Relaxed structures from a DFT study of these cases:
- tricarbonyl(1,3-cyclohexadiene)ruthenium adsorbed on a full inhibitor layer of 3-hexyne (bound by hexyne → C6H9* + ½ H2; 2.8 per nm²) on bare TiN(100)
- the reaction Ru(chd)(CO)3 → Ru(chd)(CO)2* + CO* (Ru(chd)(CO)3 = tricarbonyl(1,3-cyclohexadiene)ruthenium) at a full inhibitor layer of 3-hexyne (bound by hexyne → C6H9* + ½ H2; 2.8 per nm²) on bare TiN(100)
- tricarbonyl(1,3-cyclohexadiene)ruthenium adsorbed on a full inhibitor layer of 3-hexyne (bound by hexyne → C6H9* + ½ H2; 2.8 per nm²), less one molecule per cell, on bare TiN(100)
- the reaction Ru(chd)(CO)3 → Ru(chd)(CO)2* + CO* (Ru(chd)(CO)3 = tricarbonyl(1,3-cyclohexadiene)ruthenium) at a full inhibitor layer of 3-hexyne (bound by hexyne → C6H9* + ½ H2; 2.8 per nm²), less one molecule per cell, on bare TiN(100)

They can include metastable forms and reference structures, such as a clean host or a free molecule. Learned potentials proposed many of the starting structures, and made any amorphous part.

A slab (C39H53N80O3RuTi80), relaxed in r2SCAN+rVV10 with the first 80 atoms held:
256
Lattice="13.3585 0 0 0 13.3585 0 0 0 30" pbc="T T F"
N 0 0 6
N 6.679 0 6
Ti 4.676 0.668 6
Ti 11.355 0.668 6
N 2.672 1.336 6
N 9.351 1.336 6
Ti 0.668 2.004 6
Ti 7.347 2.004 6
N 5.343 2.672 6
N 12.023 2.672 6
Ti 3.34 3.34 6
Ti 10.019 3.34 6
N 1.336 4.008 6
N 8.015 4.008 6
Ti 6.011 4.676 6
Ti 12.691 4.676 6
N 4.008 5.343 6
N 10.687 5.343 6
Ti 2.004 6.011 6
Ti 8.683 6.011 6
N 0 6.679 6
N 6.679 6.679 6
Ti 4.676 7.347 6
Ti 11.355 7.347 6
N 2.672 8.015 6
N 9.351 8.015 6
Ti 0.668 8.683 6
Ti 7.347 8.683 6
N 5.343 9.351 6
N 12.023 9.351 6
Ti 3.34 10.019 6
Ti 10.019 10.019 6
N 1.336 10.687 6
N 8.015 10.687 6
Ti 6.011 11.355 6
Ti 12.691 11.355 6
N 4.008 12.023 6
N 10.687 12.023 6
Ti 2.004 12.691 6
Ti 8.683 12.691 6
Ti 0 0 8.112
Ti 6.679 0 8.112
N 4.676 0.668 8.112
N 11.355 0.668 8.112
Ti 2.672 1.336 8.112
Ti 9.351 1.336 8.112
N 0.668 2.004 8.112
N 7.347 2.004 8.112
Ti 5.343 2.672 8.112
Ti 12.023 2.672 8.112
N 3.34 3.34 8.112
N 10.019 3.34 8.112
Ti 1.336 4.008 8.112
Ti 8.015 4.008 8.112
N 6.011 4.676 8.112
N 12.691 4.676 8.112
Ti 4.008 5.343 8.112
Ti 10.687 5.343 8.112
N 2.004 6.011 8.112
N 8.683 6.011 8.112
Ti 0 6.679 8.112
Ti 6.679 6.679 8.112
N 4.676 7.347 8.112
N 11.355 7.347 8.112
Ti 2.672 8.015 8.112
Ti 9.351 8.015 8.112
N 0.668 8.683 8.112
N 7.347 8.683 8.112
Ti 5.343 9.351 8.112
Ti 12.023 9.351 8.112
N 3.34 10.019 8.112
N 10.019 10.019 8.112
Ti 1.336 10.687 8.112
Ti 8.015 10.687 8.112
N 6.011 11.355 8.112
N 12.691 11.355 8.112
Ti 4.008 12.023 8.112
Ti 10.687 12.023 8.112
N 2.004 12.691 8.112
N 8.683 12.691 8.112
N 13.348 0.005 10.241
Ti 4.696 0.661 10.212
N 2.67 1.335 10.234
Ti 0.645 2.007 10.217
Ti 7.373 1.984 10.221
N 5.352 2.675 10.235
Ti 10.043 3.335 10.243
Ti 3.345 3.362 10.214
N 1.333 4.015 10.24
N 8.016 4.008 10.243
Ti 5.987 4.706 10.223
Ti 12.665 4.667 10.217
Ti 2.036 6.024 10.247
Ti 8.691 6.013 10.248
N 0.008 6.681 10.238
Ti 11.35 7.325 10.233
N 9.345 8.015 10.243
Ti 0.692 8.71 10.212
Ti 7.32 8.672 10.242
N 12.019 9.349 10.235
Ti 3.348 9.999 10.242
Ti 9.994 10.03 10.232
N 1.345 10.691 10.244
N 8.016 10.68 10.245
Ti 6.035 11.343 10.238
Ti 12.706 11.358 10.226
N 4.013 12.017 10.238
Ti 1.993 12.665 10.221
Ti 8.674 12.697 10.245
N 6.679 13.353 10.239
Ti 11.327 0.686 10.255
N 9.35 1.335 10.262
N 12.023 2.666 10.25
N 10.682 5.34 10.256
N 4.005 5.352 10.252
N 6.679 6.678 10.262
Ti 4.676 7.354 10.262
N 2.673 8.016 10.26
N 5.34 9.351 10.259
N 10.687 12.026 10.254
Ti 0.002 0.008 12.233
Ti 2.677 1.335 12.209
Ti 5.341 2.67 12.218
Ti 1.336 4.005 12.227
Ti 8.02 4.012 12.227
Ti 13.355 6.682 12.233
Ti 9.36 8.002 12.244
Ti 12.028 9.351 12.212
Ti 4.007 12.025 12.228
Ti 6.668 0.005 12.346
N 4.66 0.676 12.338
N 0.686 2.001 12.338
N 7.328 2.027 12.308
N 9.993 3.326 12.344
N 6.024 4.651 12.309
N 12.718 4.693 12.294
N 0.635 8.687 12.281
N 7.354 8.658 12.315
N 3.359 10.031 12.323
N 10.035 10.008 12.335
Ti 8.01 10.674 12.332
N 6.005 11.377 12.305
Ti 10.703 12.018 12.282
N 8.691 12.665 12.333
N 11.355 0.665 12.396
Ti 9.317 1.316 12.425
Ti 12.021 2.686 12.371
N 3.333 3.322 12.356
Ti 4.006 5.319 12.411
Ti 10.714 5.333 12.39
N 1.997 6.006 12.367
N 8.685 6.002 12.384
Ti 6.648 6.66 12.373
N 4.663 7.375 12.363
N 11.363 7.356 12.388
Ti 2.648 8.036 12.354
Ti 1.334 10.718 12.396
N 12.694 11.356 12.358
N 2.009 12.711 12.362
Ti 5.341 9.376 12.459
C 4.169 5.21 14.645
H 0.795 6.33 14.575
H 8.784 8.275 14.568
C 1.56 10.693 14.648
C 6.473 0.014 14.661
H 0.07 1.025 14.726
C 8.828 1.159 14.742
C 12.288 2.815 14.666
H 9.781 4.785 14.706
C 10.847 5.006 14.74
C 5.64 9.653 14.703
H 4.558 12.421 14.735
C 7.639 0.437 14.766
C 11.603 3.858 14.803
C 5.236 5.874 14.845
C 2.019 8.126 14.788
H 10.133 9.412 14.837
C 1.857 9.468 14.829
C 6.844 10.088 14.773
C 8.164 10.33 14.78
O 10.969 11.872 14.771
H 4.266 1.577 14.881
H 7.963 3.131 14.859
C 6.423 6.526 14.864
H 6.374 7.614 14.861
H 13.257 7.841 14.895
H 2.999 7.684 14.952
H 8.499 11.348 14.96
H 1.758 12.769 15.041
H 9.712 0.615 15.07
H 2.123 4.851 15.12
C 0.812 7.286 15.118
C 9.1 9.185 15.099
H 8.543 6.243 15.172
H 11.046 7.135 15.168
C 12.831 1.651 15.402
C 8.637 2.495 15.447
C 5.214 13.046 15.359
H 9.584 3.005 15.577
H 3.221 3.579 15.56
C 3.115 4.672 15.552
C 7.597 5.958 15.626
C 1.425 11.865 15.567
H 12.004 1.02 15.743
H 7.552 4.873 15.68
C 11.169 6.168 15.663
C 4.481 0.968 15.764
H 0.357 12.032 15.767
H 4.541 8.277 15.874
C 4.855 9.321 15.944
H 3.927 9.893 15.945
C 10.785 11.927 15.912
H 12.19 6.104 16.029
H 1.229 2.605 16.233
H 0.767 7.018 16.181
H 9.068 8.911 16.157
H 5.432 12.441 16.244
H 3.536 0.741 16.263
H 5.098 1.565 16.438
H 8.168 2.389 16.434
H 10.51 6.16 16.539
C 0.354 2.055 16.582
H 7.606 6.334 16.657
H 3.264 11.694 16.703
H 11.226 8.711 16.914
H 13.108 10.033 16.865
C 2.191 11.737 16.883
C 3.167 5.206 16.98
H 3.051 6.292 16.99
H 0.699 1.169 17.123
H 13.163 2.693 17.274
H 6.501 8.879 17.278
C 5.608 9.511 17.255
H 4.131 4.972 17.438
H 5.935 10.545 17.383
H 1.912 10.827 17.416
H 2.003 12.594 17.536
H 2.376 4.77 17.596
C 8.585 12.394 17.749
Ru 10.47 12.074 17.783
O 7.457 12.584 17.785
C 11.436 9.114 17.905
C 12.72 9.954 17.883
C 10.758 0.599 17.996
H 4.981 9.242 18.108
O 10.881 1.725 18.163
H 9.282 9.475 18.26
C 10.258 9.935 18.381
C 12.478 11.34 18.443
H 13.313 12.027 18.369
H 0.15 9.467 18.47
H 11.554 8.247 18.567
C 10.418 10.762 19.542
C 11.619 11.51 19.573
H 9.649 10.895 20.293
H 11.799 12.252 20.343

A slab (C39H53N80O3RuTi80), relaxed in r2SCAN+rVV10 with the first 80 atoms held:
256
Lattice="13.3585 0 0 0 13.3585 0 0 0 30" pbc="T T F"
N 0 0 6
N 6.679 0 6
Ti 4.676 0.668 6
Ti 11.355 0.668 6
N 2.672 1.336 6
N 9.351 1.336 6
Ti 0.668 2.004 6
Ti 7.347 2.004 6
N 5.343 2.672 6
N 12.023 2.672 6
Ti 3.34 3.34 6
Ti 10.019 3.34 6
N 1.336 4.008 6
N 8.015 4.008 6
Ti 6.011 4.676 6
Ti 12.691 4.676 6
N 4.008 5.343 6
N 10.687 5.343 6
Ti 2.004 6.011 6
Ti 8.683 6.011 6
N 0 6.679 6
N 6.679 6.679 6
Ti 4.676 7.347 6
Ti 11.355 7.347 6
N 2.672 8.015 6
N 9.351 8.015 6
Ti 0.668 8.683 6
Ti 7.347 8.683 6
N 5.343 9.351 6
N 12.023 9.351 6
Ti 3.34 10.019 6
Ti 10.019 10.019 6
N 1.336 10.687 6
N 8.015 10.687 6
Ti 6.011 11.355 6
Ti 12.691 11.355 6
N 4.008 12.023 6
N 10.687 12.023 6
Ti 2.004 12.691 6
Ti 8.683 12.691 6
Ti 0 0 8.112
Ti 6.679 0 8.112
N 4.676 0.668 8.112
N 11.355 0.668 8.112
Ti 2.672 1.336 8.112
Ti 9.351 1.336 8.112
N 0.668 2.004 8.112
N 7.347 2.004 8.112
Ti 5.343 2.672 8.112
Ti 12.023 2.672 8.112
N 3.34 3.34 8.112
N 10.019 3.34 8.112
Ti 1.336 4.008 8.112
Ti 8.015 4.008 8.112
N 6.011 4.676 8.112
N 12.691 4.676 8.112
Ti 4.008 5.343 8.112
Ti 10.687 5.343 8.112
N 2.004 6.011 8.112
N 8.683 6.011 8.112
Ti 0 6.679 8.112
Ti 6.679 6.679 8.112
N 4.676 7.347 8.112
N 11.355 7.347 8.112
Ti 2.672 8.015 8.112
Ti 9.351 8.015 8.112
N 0.668 8.683 8.112
N 7.347 8.683 8.112
Ti 5.343 9.351 8.112
Ti 12.023 9.351 8.112
N 3.34 10.019 8.112
N 10.019 10.019 8.112
Ti 1.336 10.687 8.112
Ti 8.015 10.687 8.112
N 6.011 11.355 8.112
N 12.691 11.355 8.112
Ti 4.008 12.023 8.112
Ti 10.687 12.023 8.112
N 2.004 12.691 8.112
N 8.683 12.691 8.112
N 13.349 0.003 10.241
Ti 4.698 0.661 10.213
N 2.672 1.335 10.234
Ti 0.647 2.005 10.214
Ti 7.374 1.984 10.227
N 5.352 2.676 10.237
N 12.024 2.666 10.249
Ti 10.041 3.334 10.243
Ti 3.346 3.362 10.218
N 1.333 4.014 10.24
N 8.016 4.008 10.243
Ti 5.989 4.706 10.222
Ti 12.665 4.665 10.218
N 4.004 5.353 10.248
Ti 2.032 6.025 10.245
Ti 8.691 6.014 10.247
N 0.007 6.681 10.237
Ti 11.35 7.324 10.235
N 9.345 8.014 10.243
Ti 0.691 8.711 10.212
Ti 7.319 8.671 10.24
N 12.019 9.349 10.234
Ti 3.347 10.001 10.244
Ti 9.992 10.026 10.23
N 1.346 10.69 10.245
N 8.016 10.681 10.247
Ti 6.036 11.344 10.243
Ti 12.711 11.356 10.222
N 4.015 12.017 10.24
Ti 1.995 12.664 10.222
Ti 8.67 12.701 10.244
N 6.679 13.355 10.243
Ti 11.327 0.689 10.251
N 9.351 1.335 10.265
N 10.682 5.339 10.257
N 6.679 6.679 10.259
Ti 4.675 7.356 10.261
N 2.673 8.017 10.26
N 5.34 9.353 10.259
N 10.687 12.026 10.252
Ti 0.003 0.005 12.232
Ti 2.677 1.336 12.209
Ti 5.341 2.672 12.22
Ti 1.335 4.003 12.226
Ti 8.018 4.017 12.227
Ti 13.353 6.681 12.234
Ti 9.36 7.999 12.245
Ti 12.028 9.352 12.212
Ti 4.009 12.024 12.23
N 4.66 0.677 12.334
N 0.689 1.997 12.332
N 7.333 2.03 12.322
N 9.994 3.323 12.345
N 6.022 4.653 12.306
N 12.717 4.691 12.295
Ti 2.645 8.039 12.349
N 0.634 8.687 12.282
N 7.354 8.658 12.312
N 3.359 10.031 12.327
N 10.037 10.011 12.335
Ti 8.012 10.673 12.335
N 6.007 11.378 12.314
Ti 10.702 12.017 12.259
N 8.695 12.663 12.331
Ti 6.676 0.013 12.356
N 11.357 0.66 12.394
Ti 9.321 1.328 12.446
Ti 12.028 2.68 12.369
N 3.333 3.323 12.363
Ti 3.994 5.328 12.391
Ti 10.716 5.324 12.392
N 1.993 6.007 12.361
N 8.684 6.002 12.377
Ti 6.638 6.665 12.377
N 4.66 7.376 12.361
N 11.362 7.353 12.392
Ti 1.334 10.717 12.406
N 12.693 11.356 12.355
N 2.01 12.71 12.365
Ti 5.344 9.373 12.463
H 0.736 6.323 14.55
C 12.326 2.77 14.649
C 4.098 5.248 14.647
H 8.752 8.229 14.574
C 6.466 0.076 14.676
H 13.33 0.895 14.72
H 9.785 4.635 14.71
C 10.834 4.924 14.745
C 5.661 9.622 14.699
C 1.549 10.672 14.651
C 7.657 0.421 14.765
C 8.929 0.993 14.765
C 11.635 3.808 14.793
C 5.187 5.868 14.826
C 6.429 6.423 14.813
C 1.979 8.101 14.814
H 10.136 9.339 14.798
C 1.829 9.441 14.84
C 6.862 10.064 14.784
C 8.184 10.298 14.794
H 4.586 12.423 14.757
H 9.724 0.256 14.877
H 4.184 1.555 14.862
H 7.586 4.608 14.885
H 13.211 7.831 14.923
O 11.147 11.704 14.944
H 6.495 7.496 14.993
H 2.955 7.65 14.974
H 8.537 11.307 14.996
H 2.061 4.828 15.103
C 0.765 7.263 15.122
C 9.106 9.135 15.09
H 1.749 12.743 15.081
H 8.52 6.083 15.172
H 10.933 7.053 15.201
C 12.815 1.59 15.397
C 7.567 5.596 15.36
C 5.216 13.079 15.376
H 3.184 3.553 15.465
C 3.058 4.641 15.52
H 8.322 2.911 15.579
C 1.431 11.828 15.596
C 11.105 6.087 15.682
C 4.436 0.979 15.758
H 11.957 1.039 15.8
C 9.027 2.11 15.802
H 10.027 2.535 15.832
H 4.579 8.211 15.842
H 0.368 11.985 15.825
C 4.858 9.266 15.922
H 3.913 9.808 15.899
H 12.132 6.07 16.037
H 1.315 2.44 16.112
C 10.938 11.778 16.077
H 0.726 6.957 16.174
H 9.101 8.868 16.151
H 3.51 0.725 16.278
H 5.45 12.495 16.271
H 5.037 1.62 16.406
H 7.483 5.419 16.439
C 0.421 1.966 16.521
H 10.457 6.036 16.565
H 3.295 11.648 16.693
H 8.781 1.749 16.809
H 11.302 8.593 16.867
H 13.215 9.866 16.941
C 2.224 11.675 16.893
C 3.108 5.097 16.975
H 2.979 6.18 17.044
H 0.727 1.077 17.078
H 13.309 2.665 17.213
C 5.574 9.485 17.249
H 6.482 8.877 17.302
H 4.075 4.849 17.418
H 5.87 10.528 17.375
H 1.967 10.746 17.406
H 2.323 4.618 17.566
H 2.038 12.511 17.573
O 7.608 12.486 17.814
C 11.507 8.915 17.888
C 12.808 9.725 17.945
Ru 10.605 11.887 17.943
C 8.73 12.266 17.854
H 4.931 9.207 18.089
H 9.355 9.291 18.242
C 11.022 0.372 18.264
C 10.338 9.723 18.407
O 11.269 1.462 18.516
H 11.596 7.997 18.482
H 0.219 9.183 18.509
C 12.584 11.074 18.592
H 0.075 11.748 18.575
C 10.493 10.472 19.619
C 11.708 11.192 19.717
H 9.713 10.575 20.363
H 11.888 11.879 20.535

A slab (C30H45N80Ti80), relaxed in r2SCAN+rVV10 with the first 80 atoms held:
235
Lattice="13.3585 0 0 0 13.3585 0 0 0 25" pbc="T T F"
N 0 0 6
N 6.679 0 6
Ti 4.676 0.668 6
Ti 11.355 0.668 6
N 2.672 1.336 6
N 9.351 1.336 6
Ti 0.668 2.004 6
Ti 7.347 2.004 6
N 5.343 2.672 6
N 12.023 2.672 6
Ti 3.34 3.34 6
Ti 10.019 3.34 6
N 1.336 4.008 6
N 8.015 4.008 6
Ti 6.011 4.676 6
Ti 12.691 4.676 6
N 4.008 5.343 6
N 10.687 5.343 6
Ti 2.004 6.011 6
Ti 8.683 6.011 6
N 0 6.679 6
N 6.679 6.679 6
Ti 4.676 7.347 6
Ti 11.355 7.347 6
N 2.672 8.015 6
N 9.351 8.015 6
Ti 0.668 8.683 6
Ti 7.347 8.683 6
N 5.343 9.351 6
N 12.023 9.351 6
Ti 3.34 10.019 6
Ti 10.019 10.019 6
N 1.336 10.687 6
N 8.015 10.687 6
Ti 6.011 11.355 6
Ti 12.691 11.355 6
N 4.008 12.023 6
N 10.687 12.023 6
Ti 2.004 12.691 6
Ti 8.683 12.691 6
Ti 0 0 8.112
Ti 6.679 0 8.112
N 4.676 0.668 8.112
N 11.355 0.668 8.112
Ti 2.672 1.336 8.112
Ti 9.351 1.336 8.112
N 0.668 2.004 8.112
N 7.347 2.004 8.112
Ti 5.343 2.672 8.112
Ti 12.023 2.672 8.112
N 3.34 3.34 8.112
N 10.019 3.34 8.112
Ti 1.336 4.008 8.112
Ti 8.015 4.008 8.112
N 6.011 4.676 8.112
N 12.691 4.676 8.112
Ti 4.008 5.343 8.112
Ti 10.687 5.343 8.112
N 2.004 6.011 8.112
N 8.683 6.011 8.112
Ti 0 6.679 8.112
Ti 6.679 6.679 8.112
N 4.676 7.347 8.112
N 11.355 7.347 8.112
Ti 2.672 8.015 8.112
Ti 9.351 8.015 8.112
N 0.668 8.683 8.112
N 7.347 8.683 8.112
Ti 5.343 9.351 8.112
Ti 12.023 9.351 8.112
N 3.34 10.019 8.112
N 10.019 10.019 8.112
Ti 1.336 10.687 8.112
Ti 8.015 10.687 8.112
N 6.011 11.355 8.112
N 12.691 11.355 8.112
Ti 4.008 12.023 8.112
Ti 10.687 12.023 8.112
N 2.004 12.691 8.112
N 8.683 12.691 8.112
N 13.349 0.003 10.243
Ti 4.699 0.66 10.214
Ti 11.328 0.698 10.245
N 2.672 1.334 10.233
Ti 0.647 2.004 10.215
Ti 7.375 1.986 10.229
N 5.353 2.676 10.238
Ti 10.041 3.334 10.244
Ti 3.347 3.361 10.218
N 1.333 4.014 10.24
N 8.016 4.009 10.246
Ti 5.989 4.707 10.223
Ti 12.664 4.663 10.218
N 4.005 5.353 10.249
Ti 2.034 6.026 10.244
Ti 8.689 6.014 10.248
N 0.007 6.68 10.237
Ti 11.353 7.324 10.235
N 9.345 8.012 10.245
Ti 0.691 8.71 10.209
Ti 7.318 8.672 10.243
N 12.018 9.348 10.235
Ti 3.346 10 10.248
Ti 9.989 10.02 10.225
N 1.346 10.689 10.241
N 8.015 10.681 10.246
Ti 6.035 11.343 10.242
Ti 12.714 11.353 10.222
N 4.014 12.017 10.241
N 10.686 12.027 10.243
Ti 1.995 12.664 10.222
Ti 8.662 12.704 10.233
N 6.676 13.356 10.243
N 9.35 1.336 10.264
N 12.025 2.668 10.25
N 10.681 5.339 10.259
N 6.679 6.679 10.261
Ti 4.678 7.356 10.262
N 2.674 8.017 10.26
N 5.341 9.354 10.261
Ti 0.002 0.001 12.234
Ti 2.677 1.336 12.209
Ti 5.341 2.672 12.222
Ti 1.335 4.002 12.226
Ti 8.019 4.016 12.23
Ti 13.355 6.682 12.234
Ti 9.358 7.999 12.244
Ti 12.023 9.354 12.214
Ti 4.006 12.023 12.232
Ti 10.69 12.025 12.222
N 4.66 0.677 12.336
N 0.689 1.996 12.329
N 7.335 2.029 12.327
N 6.023 4.652 12.308
N 12.717 4.695 12.291
N 0.634 8.684 12.272
N 7.36 8.66 12.325
N 3.361 10.032 12.337
N 10.034 10.015 12.338
Ti 8.021 10.672 12.335
N 6.009 11.382 12.31
N 8.695 12.664 12.316
Ti 6.675 0.013 12.353
N 11.356 0.658 12.396
Ti 9.325 1.328 12.446
Ti 12.034 2.681 12.378
N 3.333 3.321 12.36
N 9.995 3.322 12.352
Ti 3.993 5.323 12.397
Ti 10.715 5.325 12.391
N 1.997 6.005 12.353
N 8.684 6.002 12.378
Ti 6.637 6.666 12.384
N 4.662 7.377 12.364
N 11.361 7.354 12.39
Ti 2.652 8.038 12.353
Ti 1.33 10.708 12.398
N 12.68 11.359 12.374
N 2.007 12.707 12.37
Ti 5.353 9.38 12.473
H 0.793 6.252 14.505
C 12.372 2.844 14.642
C 4.097 5.214 14.649
C 1.445 10.593 14.625
C 6.458 0.071 14.692
C 5.718 9.68 14.693
H 4.608 12.368 14.745
C 7.654 0.402 14.771
C 8.953 0.918 14.755
C 11.653 3.866 14.799
H 9.785 4.662 14.763
C 10.832 4.963 14.768
C 5.173 5.858 14.827
C 6.403 6.44 14.815
C 2.006 8.052 14.796
H 8.956 8.35 14.778
C 1.811 9.386 14.818
C 6.929 10.099 14.793
C 8.237 10.39 14.839
H 9.708 0.127 14.861
H 0.389 1.253 14.898
H 4.097 1.472 14.881
H 13.245 7.748 14.885
H 10.247 9.573 14.888
H 7.582 4.638 14.955
H 6.444 7.517 14.981
H 2.987 7.625 14.996
H 8.53 11.426 15.007
H 2.068 4.785 15.137
C 0.803 7.189 15.083
H 8.502 6.136 15.164
H 11.015 7.111 15.157
C 9.237 9.319 15.215
H 1.765 12.575 15.289
H 12.117 0.915 15.448
C 12.89 1.695 15.422
C 7.557 5.647 15.385
H 0.111 12.043 15.377
C 5.21 13.038 15.377
H 3.195 3.513 15.487
C 3.071 4.602 15.538
H 8.432 2.839 15.619
C 1.143 11.713 15.564
C 11.115 6.153 15.672
C 4.378 0.9 15.77
C 9.134 2.021 15.796
H 10.14 2.429 15.761
H 4.455 8.44 15.863
C 4.87 9.449 15.918
H 4.001 10.112 15.874
H 12.121 6.098 16.08
H 0.761 6.878 16.132
H 3.466 0.598 16.292
H 9.265 9.157 16.298
H 5.447 12.446 16.267
H 4.948 1.563 16.424
H 7.485 5.521 16.472
H 10.423 6.161 16.52
H 8.947 1.655 16.812
C 13.304 2.068 16.844
H 0.718 2.84 16.824
C 3.147 5.067 16.99
C 1.325 11.376 17.04
H 3.024 6.151 17.053
C 5.604 9.6 17.246
H 2.358 11.088 17.245
H 6.416 8.871 17.319
H 0.686 10.537 17.324
H 6.049 10.592 17.348
H 0.341 1.2 17.376
H 12.452 2.46 17.403
H 4.121 4.819 17.417
H 2.373 4.597 17.601
H 1.075 12.227 17.679
H 4.928 9.439 18.088
